First-principles data

Task: estimate the PBEsol on HSE06 geometries result for F on O's site next to Nb on Hf's site in monoclinic HfO2 (P21/c) (charge -1, spin 1/2, on the O site with 3 Hf at a mean 2.08 Å, about C1 symmetry, nucleus: Hf with 7 O at 2.04 to 2.29 Å, 3.31 Å from the atom with the most spin) (remark: this charge is never the stable one).
Answer: atomic spin population (Voronoi partitioning) -0.002 electrons